Calculated properties

We ran r²SCAN+rVV10 on a top Ni atom (originally bonded to 5 Cl) carrying 1 NH3 on (10$\bar{1}$4) NiCl$_{2}$ (A = 1.44 nm² per surface cell) and found that its Bader charge on Ni is 1.14 e, its summed ligand Bader charge is 0.14 e, its Ni atom outward displacement is 0.23 Å, its minimum Ni-surface bond length is 2.37 Å and its number of remaining Ni–surface bonds is 5. We ran r²SCAN+rVV10 on a top Ni atom (originally bonded to 5 O) carrying 1 acnac (the surface has 1 H on its O atoms; acnac = 4-iminopent-2-en-2-olate) on bare NiO(100) (1.38 nm² cell) and found that its Bader charge on Ni is 1.26 e, its summed ligand Bader charge is -0.68 e, its Ni atom outward displacement is 0.17 Å, its minimum Ni-surface bond length is 2.06 Å and its number of remaining Ni–surface bonds is 4.